formula & system & functional & Hf displacement from the ideal lattice site [Å] \\
\hline
As1 Ga1 & Hf$_{Ga}$ center, uncharged, spin magnetic moment 1 μ$_B$ & r²SCAN & 0.00 \\